Calculated properties

formula; space group; case; measured; functional; remark; result
Ir3Pb; Pm-3m; -; -; PBEsol; -; formation energy 0.47 eV/atom
Tl2IBr; P4/mmm, tetragonal; -; -; PBEsol; -; lowest optical phonon at the zone centre (negative if imaginary) 12.44 cm⁻¹
B6As5N; P31m, trigonal; with the lattice vectors of B6P5N; -; HSE06@PBE; -; calculated smallest direct gap 1.570 eV
MoPt; P4/mmm, tetragonal; with the lattice vectors of CoPt; -; MACE-MPA-0 (machine-learned potential); without LO-TO splitting; highest zone-center phonon 286 cm-1
hexagonal-diamond germanium; -; -; -; PET-OMat-S (machine-learned potential); -; lowest optical phonon at the zone centre (negative if imaginary) 48.76 cm⁻¹
TaNbCo6; P4/mmm, tetragonal; -; -; SevenNet-0 (machine-learned potential); -; "elastic constant C44 81.14 GPa; Poisson's ratio (Hill average) 0.374; longitudinal speed of sound in a polycrystal 5.349 km/s; transverse speed of sound in a polycrystal 2.401 km/s; elastic Debye temperature 351.2 K"
Ru5Co4Ni; P4/mmm; -; -; PBE; -; magnetic moment 0.66 μB/atom
CuAu-ordered GaAlN2; -; +2% (001) biaxial strain, out-of-plane dimension fixed; -; vdW-DF; -; lowest optical phonon at the zone centre (negative if imaginary) 244.1 cm⁻¹
Sn3C2Ge; I-4m2, tetragonal; -; -; r2SCAN; doubtful: it includes the strain energy of another functional's geometry; formation energy 0.69 eV/atom
Hf2ZrVO8; C2/m; -; -; PBEsol; -; "density 8.521 g/cm³; mean distance to the nearest neighbour 2.107 Å; lattice constant a 11.70 Å; lattice constant b 3.508 Å; lattice constant c 6.046 Å; β of the conventional cell 99.86 °"
vanadium(IV) sulfide; P-3m1, trigonal; +3.6% equibiaxial strain in (0001); -; rVV10; -; "density of states at the Fermi level 1.261 states/eV per atom; mean Fermi velocity 2.048 10⁵ m/s; energy relative to the unstrained cell 23.93 meV/atom; mean in-plane stress, positive in tension 5.478 GPa"
In3GaN3As; P3m1; -1% biaxial strain in the (11-20) plane; -; PBEsol; without LO-TO splitting; highest zone-center phonon 551 cm-1
Ru2Ir3Si10; I4/mmm, tetragonal; with the lattice vectors of Ru2Co3Si10; -; LDA; -; "mean distance to the nearest neighbour 2.343 Å; mean distance from the Ir site to its 8 nearest neighbours 2.355 Å"
Sr3HfZrO7; I4mm; -; -; PBE; -; calculated smallest direct gap 3.458 eV
SrTi2SnO6; R32, rhombohedral; -; -; SevenNet-l3i5 (machine-learned potential); -; lowest optical phonon at the zone centre (negative if imaginary) -170.1 cm⁻¹
LaBiAl2O6; I-42m, tetragonal; -; -; r2SCAN; -; calculated band gap 3.04 eV
Pt2TlZn; P4/mmm, tetragonal; -; -; PET-OMat-S (machine-learned potential); -; volume 17.2 Å³/atom
GaAlNSb; R3m, rhombohedral; -; -; r2SCAN+rVV10; doubtful; mean Fermi velocity 9.526 10⁵ m/s
rock salt silver(I) iodide; -; -; bulk modulus 26 GPa (B1, 298 K, high-pressure phase, extrapolated to zero pressure, Birch-Murnaghan fit with K0' assumed 5.4, high-pressure X-ray diffraction); PBE+D3; -; bulk modulus 38 GPa
HfVO4; P2_1/c, monoclinic; uniaxial [010] strain of +0.8%; -; PBEsol; -; "density of states within about 0.4 eV of the Fermi level 0.420 states/eV per atom; largest spin moment on one atom 0.986 μB; energy relative to the unstrained cell 0.303 meV/atom; uniaxial stress, positive in tension 1.200 GPa"
HfZrN2; P4/mmm, tetragonal; -; -; PET-OMAD-S (machine-learned potential); -; "elastic constant C44 106.2 GPa; Poisson's ratio (Hill average) 0.260; longitudinal speed of sound in a polycrystal 6.483 km/s; transverse speed of sound in a polycrystal 3.691 km/s; elastic Debye temperature 540.0 K"
B20 nickel monosilicide; -; -; -; PBE; -; density of states within about 0.2 eV of the Fermi level 0.330 states/eV per atom
AlGa3O6; R3, rhombohedral; +1.5% equibiaxial strain in (0001); -; PBE; -; strain normal to the (0001) plane -0.945 %
InGaAl2O6; Cm, monoclinic; -; -; SevenNet-0 (machine-learned potential); without LO-TO splitting; highest zone-center phonon 768 cm-1